{"formula": "Cd2Sc3InO8", "sg": "R-3m", "case": "-1.2% biaxial strain in the (0001) plane", "xc": "GGA-PBEsol", "static dielectric constant κ": 14.5}
{"formula": "ordered NaBr0.75I0.25", "sg": "Pm-3m", "xc": "GGA-PBEsol", "static dielectric constant κ": 8.5}
{"formula": "Zn3Se2O", "sg": "Cmc21", "xc": "GGA-PBEsol", "remark": "doubtful", "static dielectric constant κ": 11.6}
{"formula": "NaInSe2", "sg": "I-42d", "xc": "GGA-PBEsol", "static dielectric constant κ": 8.7}
{"formula": "KNaNb2O6", "sg": "Pm", "case": "-0.75% biaxial strain in the (001) plane", "xc": "GGA-PBEsol", "static dielectric constant κ": 77.2, "experimental value": "unstrained K0.5Na0.5NbO3 (alloy, Amm2): static permittivity = 420 (ceramic, at 100 kHz)"}
{"formula": "Ra3Sr3Se2O4", "sg": "P-1", "xc": "GGA-PBEsol", "static dielectric constant κ": 17.7}
{"formula": "CsYIn2Br6", "sg": "R3", "xc": "GGA-PBEsol", "static dielectric constant κ": 11.1}
{"formula": "TiAuIn", "sg": "F-43m", "xc": "GGA-PBEsol", "remark": "doubtful", "static dielectric constant κ": 31.1}